DFT results

silver adatom on free-standing single-layer 1T-SnS₂ | dielectric-dependent range-separated hybrid r2SCAN | thermodynamically stable charge state with the Fermi level at mid-gap: 1 e | highest thermodynamically stable charge state: 1 e | lowest stable charge state: -1 e
Ti(CH3CH(CH3)O) adsorbed on Al-terminated γ-TiAl(110) | rev-vdW-DF2 | shortest Ti(adsorbate)–Ti(surface) bond length: 2.48 Å | shortest Ti–Al bond length between adsorbate and surface: 2.73 Å | shortest O–Al bond length between adsorbate and surface: 1.91 Å | C–C bond distance in the adsorbate: 1.52 Å | internal Ti-O bond length of the adsorbate: 1.99 Å | internal C-O bond length of the adsorbate: 1.45 Å
In-Ga-Zn oxide (amorphous, 4:2:3 metal atomic ratio), In atom (bonded to 5 O; 3.21 Å from the defect) at interstitial H (charge -1; as H on metal; nearest metals Zn at 1.7 Å, In at 2.0 Å, Ga at 2.5 Å, Zn at 3.0 Å and In at 3.1 Å) | r2SCAN (remark: not checked against measurements; a learned potential made the glass; usually not the lowest form at this charge; includes a lasting rearrangement of the glass; without the cell's charged background, about 0.2 eV higher per unit of positive charge; with the core hole its sign may differ) | initial-state contribution to the In 1s binding energy shift from the average over In atoms in the defect-free film: -0.08 eV | initial-state contribution to the In 1s binding energy shift, referenced to the same atom with no defect present: 0.02 eV
hexafluoroacetylacetone (enol) adsorbed on bare AlN(10-10), coverage 1.08 per nm², intact | r2SCAN+rVV10 (remark: at best metastable, as a reacted form is lower in r2SCAN+rVV10) | shortest bond from adsorbate F to surface Al: 1.95 Å | shortest bond from adsorbate O to surface Al: 1.79 Å | shortest bond from adsorbate C to surface N: 1.50 Å | shortest H-bond distance r(H···N), adsorbate O-H donor: 1.73 Å | largest change in C-F bond length on adsorption: 0.177 Å | largest change in C-C bond length on adsorption: 0.145 Å
H:Ge(001)-2×1, band of the bend of H bonded to two Ge (mixed with the bend of GeH bonded to two Ge; the higher in wavenumber of 2 such; one mode per cell) at the reacting site after the step H* + H* → H2(g) (with both atoms from the first of two neighbouring top atoms that aren't dimerised (GeH-H and GeH-H); each site atom also has an outer H), 2.6 nm² cell | r2SCAN+rVV10 (remark: the product may have lower forms) | ω_harm: 737 cm⁻¹ | harmonic frequency ω of the deuterated analog (D for H): 527 cm⁻¹
4H-SiC (P63mc), Ga on Si's site next to a vacancy of C, on the hexagonal site of Si and the quasi-cubic site of C, net spin 1 μB at charge 0 and 0 μB at charge -1, in a metastable form at charge 0 | DD-r2SCAN (remark: a lower electronic state was found; such values missed their lab check) | emission FWHM at 0 K for hole capture in charge state -1: 0.41 eV
isolated Ru⁰–Re⁰ atom pair, lowest electronic state found, relative to the separate atoms | scalar-relativistic PBE0 (remark: not checked against measurements) | pair potential V(r) at r = 0.8 Å: 652.0 eV | pair potential V(r) at r = 0.9 Å: 382.2 eV | pair potential V(r) at r = 1 Å: 226.7 eV
amorphous InGaZnO4 (cooled at 3 K/ps), O atom (neighbours Zn at 1.98 Å (which has 4 O), In at 2.08 Å (5 O), In at 2.13 Å (5 O), In at 2.54 Å (4 O); 3.09 Å from the defect) at an O vacancy (charge 0; the missing O was bonded to 3 In; nearest metals In at 1.9 Å, In at 2.0 Å, In at 2.1 Å, Zn at 2.9 Å and Ga at 3.4 Å) | r2SCAN (remark: not checked against measurements; a learned potential made the glass; with the core hole its sign may differ) | initial-state contribution to the O 1s binding energy shift from the average over O atoms in the defect-free film: 0.10 eV | initial-state contribution to the O 1s binding energy shift, referenced to the same atom with no defect present: -0.45 eV
the gas-phase dissociation ZnCl2(PMe3) → ZnCl(PMe3) + Cl | PBE0-D3(BJ)//ωB97X-D3(BJ) (remark: not checked against measurements) | bond dissociation energy (BDE) at 0 K: 4.63 eV
clean W(110), reaction Hf(NEtMe)4 → C12H31HfN4* + H* (by C-H scission; Hf(NEtMe)4 = tetrakis(ethylmethylamido)hafnium) at a full inhibitor layer of pyridine (bound by pyridine → C5H4N* + ½ H2; 4.7 per nm²), less one molecule per cell,, 1.48 nm² cell | r2SCAN+rVV10 (remark: the inhibitors move aside, over an unknown barrier) | Bader charge on the reacting C atom in the transition state: -0.23 e | Bader charge on the reacting H atom in the transition state: -0.14 e
Co/Si-terminated CoSi₂(110) with adsorbed CHNH₂ | RPBE//rev-vdW-DF2 (remark: the same calculation in rev-vdW-DF2 missed its lab check) | ΔE_form with CH₄, NH₃ and H₂ gases as the energy reference: 1.54 eV
cubic InP (No. 216), substitutional As solute on the P site at a coherent (111) twin boundary, a rotation twin, charge 0, relative to its site in the bulk | r2SCAN (VASP) (remark: not checked against measurements) | site energy at 1.3 Å from the fault center toward the cation face (hexagonal stacking): -0.001 eV | relative energy of the site in a cubic-stacked layer 2.1 Å from the fault centre towards the anion-terminated face: 0.001 eV | site energy at 4.7 Å from the fault center toward the cation face (cubic stacking): 0.000 eV | relative energy of the site in a cubic-stacked layer 5.6 Å from the fault centre towards the anion-terminated face: 0.000 eV